Computed values

r2SCAN+rVV10 predicts that Fm-3m Ir(100) on Pa-3 RuSe2(100) (remark: this method failed a lab check: work of separation) has a work of interfacial separation of 2.78 J/m².
r2SCAN+rVV10 predicts that SrBi₂O₄(100) [C2/m] covered by TiRu(110) [Pm-3m], coincidence cell 2 (remark: this method failed a lab check: work of separation) has a work of interfacial separation of 1.94 J/m².
r2SCAN+rVV10 predicts that Sb₂Te₃(0001) [R-3m] covered by WN(0001) [P-6m2] (remark: this method failed a lab check: work of separation) has a work of interfacial separation of 1.93 J/m².
r2SCAN+rVV10 predicts that Fd-3m La2Zr2O7(110) on F-43m ErNiSb(110) has a work of interfacial separation of 0.939 J/m², a minimum distance across the interface d_min of 1.98 angstrom and an interfacial dipole energy of -1.71 eV.